Calculated properties

| compound | system | functional | remark | result |
|---|---|---|---|---|
| amorphous In-Ga-Zn oxide (In:Ga:Zn = 5:1:6) | O atom (bonded to 2 In and 2 Zn; 3.63 Å from the defect) (the lower in coupling of 2 such) at an O vacancy (charge 0; the missing O was bonded to 2 In and 2 Zn; nearest metals Zn at 1.7 Å, In at 1.8 Å, In at 2.0 Å, Zn at 2.4 Å and Zn at 3.1 Å) | LAK on r2SCAN geometries | such values missed their lab check; a learned potential made the glass; the sign means little, as η is near 1 | ¹⁷O quadrupole coupling constant (C_Q) 1.97 MHz |
| amorphous multicomponent oxide with In, Ga and Zn cations in a mole ratio of 2:2:1 | O atom (bonded to 4 In at 2.11 to 2.39 Å), defect-free, quenched sample 3 | HSE06 on r2SCAN geometries | such values missed their lab check; a learned potential made the glass | ¹⁷O quadrupole coupling constant (C_Q) -2.25 MHz |
| oxygen vacancy in amorphous In–Zn–O (In:Zn = 1:5) | 150-atom sample no. 5 | DD-PBE0 | a learned potential made the glass; not checked against measurements; the highest saddle's energy is only estimated | activation energy for long-range migration out of the deepest trap site, charge +2 1.46 eV |
| bare a-Al$_2$O$_3$ | MoOCl4 adsorbed, 1.11 nm² cell, gas at 10 Pa | transition-state theory on ωB97M-V//r2SCAN+rVV10 | not checked against measurements; one patch of a glass that a learned potential made; the adsorbed molecule has a nearly broken bond | log10 of the equilibrium site occupancy (fraction of sites) by the intact molecule at 250 °C, neglecting reactions 0.0 |
| gas-phase dissociative ionization e⁻ + BMe(OH) → BMe⁺ + OH + 2 e⁻ | - | PBE0-D3(BJ)//ωB97X-D3(BJ) | not checked against measurements | reaction threshold energy from thermochemistry at 0 K 13.90 eV |
| aqueous-phase HF attack cleaving the Nb–N linkage of the NbO(OH)2-NHNbO(OH)2 cluster representing an oxidized niobium nitride surface | microsolvated by 3 extra waters, 1 mol/L etchant, metal binds the entering ligand first | PBE0-D3(BJ)/SMD//B3LYP-D4 | this method missed its lab check; the metal has fewer neighbors than in many solids, so may react far more easily than its film; the metal may hold too few waters; ωB97M-V's barriers on metals are below measured ones; forms with a further bridge, which can be much lower, were left out | maximum Gibbs energy rise from the reactants or any minimum to a later transition state at 25 °C 34.3 kJ mol⁻¹; log₁₀(k$_{TST}$/s⁻¹) per bond (25 °C, [etchant] = 1 M) 6.8 |
| amorphous HfO$_2$ with a surface OH density of 6.7 nm⁻² | surface O atom (bonded to 3 Hf; 3.9 Å below the adsorbate-free surface's top heavy atom) beside intact adsorbed Si(OEt)4, coverage 0.84 per nm² | HSE06 ΔSCF on r2SCAN+rVV10 geometries | its lab check passed, but had no case like this; one small patch, and a learned potential made the glass; a bond of the surface opens | O 1s core-level binding energy (CLBE, from the surface's pre-adsorption vacuum level, aligned to one measured peak) 534.10 eV; O 1s relative binding energy (substrate line set to zero) -0.25 eV |
| *MoOI → *MoO + *I over Mo(321) | - | rev-vdW-DF2 | an earlier saddle may be higher | length of the breaking Mo-I bond in the transition state 4.13 Å; abs(ν$_{imag}$) at the TS, rigid slab 27 1/cm; q$_{Bader}$(ads) at the TS -1.22 e; ZPE difference between transition state and initial state 0.00 eV |